According to HSE06-D3(BJ)//r²SCAN+rVV10 with a CCSD(T) cluster correction, the etch step (*Si)(*SiH)2Si• + Br2(g) → (*Si)(*SiH)2SiBr + Br(g) (the dangling bond taking Br from Br2) on Si(110) with a monolayer of H (one on each outermost Si atom) (1.25 nm² cell) (remark: this method missed its lab check on barriers; no saddle was found; semilocal DFT tends to lower or remove radicals' barriers) has a maximum energy increase from any state to any later state along the reaction path, counting desorption of 0.27 eV. At the RPBE//rev-vdW-DF2 level, the reaction Ru(acac)2(CO)2* + O* → Ru(CH3C(O)CHC(CH2)O)(acac)(CO)2* + OH* on Ru(0001) precovered with 5.0 O per nm² (1.59 nm² cell, acac: acetylacetonate) shows an E_act vs. separately adsorbed reactants of 0.83 eV.